Computed values

- VBaF₅ in P2₁2₁2₁: r2SCAN+U electron mass (along b) 13 m_e
- Sr2CaPd in Pnma: r2SCAN (remark: metallic, and in good metals electrons carry most of the heat) bulk over shear modulus 2.11, longitudinal sound speed 3.21 km/s, transverse sound speed 1.73 km/s, mean sound speed 1.93 km/s, Debye temperature 173 K, minimum lattice thermal conductivity 0.34 W/(m K)
- IrRbH₂Cl₈ in P1̄, iridium-193 Mössbauer spectra: r2SCAN+rVV10 isomer shift against Ir metal (Ir) -0.34 mm/s
- CdLaCsS₃ in Cmcm: r2SCAN+rVV10 field gradient Vzz (Cs) 3.58 ×10²¹ V/m², field gradient's asymmetry (Cs) 0.33, quadrupole coupling size (Cs) 0.297 MHz, highest NQR line (Cs) 0.063 MHz, field gradient Vzz (La) -6.12 ×10²¹ V/m², field gradient's asymmetry (La) 0.78
- CuBa in Pnma: r2SCAN formation energy 0.01 eV/atom
- PtBa₂Sb₃ in Fmmm: r2SCAN+rVV10 mean Bader charge (Ba) 1.32 e, mean Bader charge (Pt) -1.11 e, mean Bader charge (Sb) -0.51 e
- inverse spinel Fe₂CuO₄ in Imma: r2SCAN+U mean Bader basin volume (Cu) 8.8 Å³, mean Bader basin volume (Fe) 8.5 Å³, mean Bader basin volume (O) 12.1 Å³
- Al₈Ni₄La in I4/mmm: r2SCAN states at the Fermi level 0.37 per eV per atom
- BaNi(CO3)2 in R-3m: r2SCAN+U nearest neighbours (C–O) 1.28 Å, nearest neighbours (Ni–O) 2.05 Å, nearest neighbours (Ba–O) 2.92 Å
- GaOF in P41212: r2SCAN electron effective mass 0.37 m_e
- VMnCl₆ in P1: HSE06 calculated band gap 1.52 eV
- Al₂PdIrTi₂ in P6̄m2: r2SCAN states at Fermi level with spin-orbit coupling 0.76 per eV per atom
- Cs2Al2GeSi in P4mm: r2SCAN colour CIELAB (L*) 69, colour CIELAB (a*) -1, colour CIELAB (b*) -9, colour CIELAB (C*) 9
- Sn₂ZnPdBa in I4̄m2: r2SCAN field gradient Vzz (Sn) 11.3 ×10²¹ V/m², field gradient's asymmetry (Sn) 0.16
- marcasite-type OsP₂ in Pnnm: r2SCAN gap slope with pressure 6.5 meV/GPa, calculated gap slope with log volume -1.43 eV, hydrostatic bulk modulus 220 GPa
- Pt₅Rh₂ in C2/m: r2SCAN states at the Fermi level per eV per atom of its element (Rh 4d) 1.50, states at the Fermi level per eV per atom of its element (Pt 5d) 1.05